Computed values

HSE06 + spin-orbit coupling run on NaGe3P3 (#26), mobile holes (h⁺) finished: thermoelectric power at 300 K and a carrier density of 1e+18 cm⁻³ = 586 μV/K, thermoelectric power at 300 K and a carrier density of 1e+19 cm⁻³ = 388 μV/K, thermoelectric power at 300 K and a carrier density of 1e+20 cm⁻³ = 197 μV/K, thermoelectric power at 300 K and a carrier density of 1e+21 cm⁻³ = 49 μV/K